An O atom (bonded to 1 Ga and 3 Zn; to 1 Ga and 2 Zn without the defect; 3.05 Å from the defect) at interstitial H (charge +1; as a hydroxyl; nearest metals Zn at 2.3 Å, Zn at 2.4 Å, Ga at 2.5 Å, Ga at 2.8 Å and In at 3.2 Å) in a-InGaZnO<sub>4</sub> (cooling rate 270 K/ps) was studied in DFT-r2SCAN (remark: not checked against measurements; a learned potential made the glass; without the cell's charged background, about 0.2 eV higher per unit of positive charge; with the core hole its sign may differ), where its initial-state oxygen 1s core-electron binding energy minus its mean value in the film without defects equals 0.22 eV and its initial-state O 1s core-level binding energy shift relative to the same atom in the defect-free structure equals 0.47 eV.
Within DFT-r2SCAN, an O atom (bonded to 4 In; 2.28 Å from the defect) at interstitial H (charge +1; as a hydroxyl; nearest metals In at 2.5 Å, In at 2.5 Å, In at 2.6 Å, In at 2.7 Å and In at 2.8 Å) in amorphous In2O3 (remark: not checked against measurements; a learned potential made the glass; without the cell's charged background, about 0.2 eV higher per unit of positive charge; with the core hole its sign may differ) is found to have an initial-state oxygen 1s core-electron binding energy minus its mean value in the film without defects of -0.16 eV and an initial-state O 1s core-level binding energy shift relative to the same atom in the defect-free structure of 0.04 eV.